We ran r2SCAN+rVV10 on a surface O atom (bonded to Ga and In, and to Al of the adsorbate; 0.4 Å below the adsorbate-free surface's top heavy atom) beside the adsorbed product of the step O-AlMe(OiPr)* + H2O → O-Al(OH)(OiPr)* + CH4 (earlier: AlMe2(OiPr) monomer binds at O-H and loses Me as CH4) on amorphous InGaZnO₄ with a surface OH density of 6.9 nm⁻² (surface coverage 0.86 nm⁻²) (remark: one small patch, and a learned potential made the glass; the surface is metastable, as it has a lower form; the product may have lower forms) and found that its d_O-Ga is 1.98 Å, its d_O-In is 2.09 Å and its O–Al bond length to the adsorbate is 1.78 Å.
We ran r2SCAN+rVV10 on a surface O atom (bonded to Ga, and to Mo of the adsorbate; 0.4 Å above the adsorbate-free surface's top heavy atom) beside the adsorbed product of the step MoO2Cl2 → MoO2Cl* + Cl* on pristine (010) facet of β-phase Ga₂O₃ (surface coverage 0.73 nm⁻²) (remark: the surface is metastable, as it has a lower form; the product may have lower forms) and found that its d_O-Ga is 1.85 Å and its O–Mo bond length to the adsorbate is 1.84 Å.